DFT results

free-standing 2H-WSe₂ monolayer with Sc at the W site; r²SCAN+rVV10 (remark: such values missed their lab check); (+/0) CTL above the VBM: -0.18 eV; (+/0) CTL below the CBM: 1.88 eV; vacuum-referenced (+1/0) charge transition level: -5.52 eV; (0/−) CTL above the VBM: 0.76 eV; (0/−) CTL below the CBM: 0.95 eV; vacuum-referenced (0/-1) charge transition level: -4.59 eV
polar orthorhombic Hf₀.₂₅Zr₀.₇₅O₂ (S.G. 29, Pca21), 4.69% O site vacancies, uncompensated, zero external stress, random alloy modelled by one Zr₂₄Hf₈O₆₁ SQS; r²SCAN (remark: not checked against measurements); mean static k value at fixed strain: 24.6; average ion-clamped dielectric constant ε_∞: 5.61; clamped static relative permittivity along a (long axis): 21.7; κ along b (static, fixed strain): 26.4; κ along the polar axis c (static, fixed strain): 25.8
gaseous SnCl3(NCO)⁺, doublet, cation of: trichloro(isocyanato)tin; ωB97X-D3(BJ); distance from the tin centre to a ligand chlorine atom: 2.235 Å; Sn–N separation: 2.213 Å; narrowest Cl–Sn–Cl angle: 117 degrees; largest angle subtended at Sn by two Cl atoms: 118 degrees; minimum Cl-Sn-N angle: 95 degrees; largest Cl–Sn–N bond angle: 101 degrees
Al(CH3CH(CH2)CH3) adsorbed on Al-terminated γ-TiAl(110); rev-vdW-DF2; net adsorbate charge (Bader partitioning of the electron density): -0.13 e; ΔΦ (after minus before adsorption) at one adsorbate per 1.37 nm²: -0.22 eV; wavenumber of the stiffest harmonic adsorbate mode: 3001 cm^-1
zincblende AlP (F-43m), As_Al, charge state 0, 1×10²⁰ defects per cm³; HSE06 (partly with r²SCAN force constants) + T-matrix and Boltzmann transport (remark: the same calculation in r2SCAN missed its lab check; from a small supercell, whose images affect the defect strongly); κ_L (300 K, defect mass perturbation only): 60.8 W m⁻¹ K⁻¹; κ_L (300 K, defect IFC perturbation only): 43.0 W m⁻¹ K⁻¹
Be–O pair (neutral atoms, isolated), lowest-lying state found, measured from the free-atom dissociation limit; scalar-relativistic ωB97M-V (remark: not checked against measurements); interatomic potential at 0.05 Å: 6743.7 eV; interatomic potential at 0.07 Å: 4336.8 eV; interatomic potential at 0.1 Å: 2628.1 eV; interatomic potential at 0.125 Å: 1872.0 eV; interatomic potential at 0.15 Å: 1387.6 eV; interatomic potential at 0.2 Å: 818.6 eV
hydroxylated anatase TiO₂(001), with 4.7 terminal OH per nm², after replacing 0.8 OH per nm² by Cl, simulation cell with a 1.28 nm² cross-section parallel to the surface; r²SCAN+rVV10 (remark: a rebuilt layer, which a real surface needn't reach); E_v of the slab's upper half relative to E_vac: -8.24 eV; conduction band edge of the slab's upper half on the absolute (vacuum) scale: -5.43 eV
bare TiN(111), ending in Ti, surface Ti atom (bonded to 3 N; level with the surface's top heavy atom; one of 12 alike); r²SCAN+rVV10; d(Ti–N): 2.06 Å
(101)-oriented α-cristobalite SiO₂ with single ≡Si–OH groups at a surface concentration of 4.9 nm⁻², reaction O-H* + Ru(EtCp)2 → O-Ru(EtCp)* + EtCpH (Ru(EtCp)2 = bis(ethylcyclopentadienyl)ruthenium) at a full inhibitor layer of (dimethylamino)trimethylsilane (bound by SiMe3(NMe2) + H* → SiC3H9* + C2H7N; 2.5 per nm²), less one molecule per cell,, at a gas pressure of 10 Pa, in a 1.63 nm² simulation cell; transition-state theory on r²SCAN+rVV10 (remark: not checked against measurements; from a constrained structure, not a true saddle; with estimated vibrations); Arrhenius activation energy of the reaction from the adsorbed state at 250 °C: 2.42 eV; log₁₀ of the Arrhenius prefactor for the surface reaction starting from the adsorbed state, in s⁻¹, at 250 °C: 11.1; common logarithm of the forward reaction rate coefficient (per second, from the adsorbed state) at 250 °C: -12.2; common logarithm of the rate coefficient for the reverse process (per second) at 250 °C: 4.4; log10 of the probability of reaction per gas-surface collision at 250 °C: -23.4
gaseous Cd(OH), name: hydroxocadmium; binary-encounter-Bethe (BEB) theory on Hartree-Fock orbitals with an ωB97M-V threshold (remark: not checked against measurements); 10 eV total electron ionisation (EI) cross-section: 0.246 Å²; 12 eV total electron ionisation (EI) cross-section: 0.582 Å²; 15 eV total electron ionisation (EI) cross-section: 1.28 Å²; 20 eV total electron ionisation (EI) cross-section: 2.34 Å²; 30 eV total electron ionisation (EI) cross-section: 4.09 Å²; 50 eV total electron ionisation (EI) cross-section: 5.68 Å²
alpha-Al2O3 (R-3c), N on O's site next to N on O's site, charge +1, spin 1/2, about C1 symmetry, nucleus: Al with 5 O at 1.84 to 1.99 Å and 1 N at 1.93 Å, 1.93 Å from the atom with the most spin; r²SCAN on HSE06 geometries; spin density integrated over the atom's Voronoi cell: 0.000 electrons
one Mo atom on free-standing monolayer 1H-MoSe2 with a vacancy of one Mo and all its six Se neighbours, at its final position after adsorption; r²SCAN+rVV10 (remark: this method missed its lab check); out-of-plane distance from the centre plane of the sheet: 0.50 Å
gaseous ZnHF, name: fluorohydridozinc; ωB97X-D3(BJ); Hirshfeld charge on Zn: 0.52 e; Hirshfeld charge on H: -0.13 e; Hirshfeld charge on F: -0.39 e
GaN (wurtzite), Zn content 6.25% and Mo content 2.08% of cation sites, zero external stress, random alloy modelled by one Ga₄₄Zn₃MoN₄₈ SQS; DFT-LDA (remark: not checked against measurements); ε_⊥^S (static, E ⊥ c): 10.53; static dielectric constant along c at fixed strain: 12.14
free-standing (100) film of 7 cation layers cut from body-centred tetragonal (P42/mnm) AlN, indexing cell: 5.3 × 5.3 × 3.1 Å, adsorbates: none; one-shot HSE06 on r²SCAN+rVV10 orbitals and geometries (remark: not checked against measurements; the k-mesh can miss a band edge); ionisation energy (mean of both faces): 6.42 eV; χ (mean of both faces): 1.96 eV; calculated band gap (counting any surface states): 4.46 eV
activated complex of the gas-phase reaction between SiCl₃(CH₂CH₂CH₃) and Si(OCH₃)(OSiH₃)₃ yielding Si(OSiH₃)₃(OSiCl₂(CH₂CH₂CH₃)) and CH₃Cl, singlet path; second reactant: a molecular model of a methoxy group; surface modeled: silica; ωB97X-D3(BJ); breaking silicon–chlorine bond distance: 3.43 Å; MBO of the breaking Si–Cl bond: 0.08; breaking carbon–oxygen bond distance: 2.06 Å; MBO of the breaking C–O bond: 0.26; forming Si–O bond length: 1.66 Å; MBO(Si···O) for the bond being formed: 0.98
the reactant complex of the gas-phase abstraction WH2Cp2 + OH → WHCp2 + H2O, doublet; PW6B95-D3(BJ)//ωB97X-D3(BJ) (remark: not checked against measurements; strong spin-orbit coupling is left out); enthalpy minus the summed enthalpies of the isolated reactants, all at 298 K: -121.1 kJ/mol
a-InGaZnO₄ model prepared by cooling at 3 K/ps, O vacancy (charge +1; the missing O was bonded to 2 Ga and 1 Zn; nearest metals Ga at 1.8 Å, Zn at 2.0 Å, Ga at 2.6 Å, Ga at 3.0 Å and Zn at 3.5 Å); r²SCAN (remark: not checked against measurements; a learned potential made the glass; this form is never the stable one in HSE06); rms width of the whole ESR spectrum from In, Ga and H hyperfine coupling: 105.6 mT; standard deviation of the full EPR spectrum due to In, Ga and H hyperfine splittings excluding the largest-contributing nucleus: 6.8 mT; spin delocalization (participation ratio, fraction of the ~170-atom cell): 0.030
TaCpN(CO) adsorbed on N-terminated ε-TaN(10-11); optB88-vdW//rev-vdW-DF2 (remark: the same calculation in rev-vdW-DF2 missed its lab check); ΔE_form, energy zero set by solid Ta and CH₄, H₂O, NH₃ and H₂ gases: 3.01 eV
non-crystalline In-Zn oxide of metal composition In:Zn = 1:3, O atom (bonded to 2 In and 2 Zn; 3.18 Å from the defect) at an O vacancy (charge 0; the missing O was bonded to 2 In and 1 Zn; nearest metals Zn at 1.6 Å, In at 1.9 Å, In at 2.3 Å, Zn at 2.7 Å and Zn at 3.1 Å); LAK on r²SCAN geometries (remark: such values missed their lab check; a learned potential made the glass; it may ionize in a larger cell; the sign means little, as η is near 1); C_Q (e²qQ/h) of ¹⁷O: 1.11 MHz
CH₃CHC(ads) → CH₂CHC(ads) + H(ads) on the Mo(321) surface; r²SCAN+rVV10//rev-vdW-DF2 (remark: not checked against measurements); surface reaction energy ΔE, each adsorbate in its own cell: -0.92 eV
CuCl₂ (bulk) (C2/m), etch reaction CuCl2(s) + 2 HCOOH(g) → Cu(HCOO)2(g) + 2 HCl(g); HSE06-D3(BJ)//r²SCAN+rVV10 (remark: only r2SCAN+rVV10 has a lab check's verdict); energy of the overall reaction per atom removed: 2.34 eV
CZr (Fm-3m), γ-line for a rigid shift of 1/2[1-10] on the (111) plane; PBEsol on r²SCAN geometries (remark: not checked against measurements); unstable stacking energy, atoms relaxed only perpendicular to the fault plane: 3444 mJ/m²
reaction between surface-bound HI and O that leaves OH and I adsorbed on a PtSi(011) surface terminated by silicon (axis lengths b < a < c); rev-vdW-DF2 (remark: this method missed its lab check; the surface itself rearranges; the top lies below the separated reactants or products); ΔE‡ from the separately adsorbed reactants: -0.03 eV
monoclinic HfO₂, Al_Hf, +1 charge state, 1 × 10²⁰ defects per cm³, excluding scattering by free carriers, isotropic average; PBEsol (partly with r²SCAN force constants) + T-matrix and Boltzmann transport (remark: the same calculation in r2SCAN missed its lab check on dopants that give free carriers; the defect's scattering is probably a little low; the host's anharmonic force constants fit less well than usual; rough, as a distortion around the defect is nearly unstable); k_L (T = 200 K): 12.7 W m⁻¹ K⁻¹; k_L (T = 400 K): 7.27 W m⁻¹ K⁻¹; k_L (T = 600 K): 5.29 W m⁻¹ K⁻¹
charge-compensated Gd-doped tetragonal Hf₀.₅Zr₀.₅O₂ (P42/nmc) with Gd on 6.25% of cation sites and vacancies on 1.56% of O sites, on a (001) polar-phase template at -1% epitaxial strain, in its own energetically favored orientation, one Hf₁₅Zr₁₅Gd₂O₆₃ quasirandom configuration; HSE06 on r²SCAN+rVV10 geometries (remark: not checked against measurements; the tetragonal cell is distorted, and is tetragonal only on average; 4f levels left out); HOMO energy relative to the polar Pca2_1 film, anion-aligned: -0.08 eV; conduction band minimum relative to that of the polar Pca21 film (aligned at the anions): 0.75 eV
Al₇BN₈ (Cm), Mo_B, ordered alloy; G0W0@r²SCAN + r²SCAN relaxation energies (remark: less sure for a partly filled d or f shell; an unsure finite-size correction; the host's gap may be too narrow; not converged with the cell's size; not checked against measurements); (3+/2+) CTL above the VBM: 1.16 eV
Si-terminated fluorite NiSi2(111) under a thin melt-quenched Si3N4 layer, 51 overlayer atoms per nm² in a surface cell of 151 Å², substrate cut with the next (Ni) layer 0.78 Å below its top layer, 2 samples averaged; LAK + Boltzmann transport (remark: the same calculation in r2SCAN missed its lab check on pure metals; a learned potential made the layer); fraction of drift momentum lost in surface scattering, 1 - p (0 if specular): 0.747; surface-scattering contribution to the resistivity–thickness product per surface, thick-film limit: 23.41 μΩ cm nm
HfO₂ (polar orthorhombic Pca2₁) doped with Be on 3.12% of the cation sublattice and charge-balanced by vacancies on 1.56% of O sites, (111)-oriented film at 0% biaxial strain, single Hf₃₁BeO₆₃ special quasirandom structure; r²SCAN (remark: not checked against measurements); mean static k value at fixed strain: 21.6; out-of-plane static dielectric constant at fixed strain: 22.3; average ion-clamped dielectric constant ε_∞: 4.63; clamped static relative permittivity along a (long axis): 18.9; κ along b (static, fixed strain): 23.4; κ along the polar axis c (static, fixed strain): 22.4
amorphous In-Ga oxide (In:Ga = 1:1), In atom (bonded to 5 O at 2.06 to 2.22 Å), defect-free, quenched sample 1; HSE06 on r²SCAN geometries (remark: such values missed their lab check, which had only other elements; a learned potential made the glass); ¹¹⁵In C_Q: 84 MHz
amorphous In-Ga-Zn oxide (In:Ga:Zn = 2:2:1), defect-free, quenched sample 8; LAK ΔSCF on r²SCAN geometries (remark: such values missed their lab check; a learned potential made the glass); change in the site-averaged binding-energy spacing ΔE_B(O 1s − In 3d) on going from crystalline In₂O₃ to the sample: 0.12 eV; change in the average O 1s − Ga 2p binding energy difference relative to crystalline β-Ga₂O₃: -0.30 eV; change in the site-averaged binding-energy spacing ΔE_B(O 1s − Zn 2p) on going from crystalline ZnO to the sample: -0.20 eV
H_O in the TiN(001)–m-ZrO₂(010)–TiN(001) capacitor stack with 5.5 surplus O per nm², 2.0 Å from the outermost atomic plane of the electrode at interface 1, coordinated by 1 Ti and 2 Zr, 9.2×10¹³ cm⁻²; HSE (remark: one site in one model; the defect moves or rebonds away from this site; includes another atom's leaving its site; includes a wider rearrangement of the stack; only its sign was checked against measurements); ΔΦ_e, positive for increasing effective work function: -0.05 eV